Calculated properties

1. (11-20)-oriented Cd3Zn2S3Se2 surface (space group R3m), t_film = 6.1 Å: PBE (remark: doubtful: it includes the strain energy of another functional's geometry) surface energy 0.35 J/m2
2. (111)-oriented fcc Ni surface, t_film = 16.2 Å: PBEsol (remark: doubtful: it includes the strain energy of another functional's geometry) surface energy 2.31 J/m2; vs measured: Ni (Fm-3m): mean surface energy 2.28 J/m² (crystal-vapor)